DFT-LDA predicts that a Cu substitutional on Ag (CuAg) in AgCNS (Pnnm, orthorhombic) (substitution level 1/8) (remark: doubtful: it includes the strain energy of another functional's geometry) has a ΔE_sub of -0.35 eV.

HSE predicts that Mg2HgZnSeS3 (Cm) has a calculated E_gap of 2.56 eV.